Nb4W3 [R-3m, #166]
functional: r2SCAN
ΔE_f: 0.0 eV/atom